Crystal, Space group, Theory, Result
AgCuCdSiS4, Pc, DD-r2SCANH with spin-orbit coupling, excess of the least direct gap over the band gap by DD-r2SCANH 0.00 eV
Ta16PbSr7O48, "Cm, no. 8", r2SCANh, calculated band gap 4.2 eV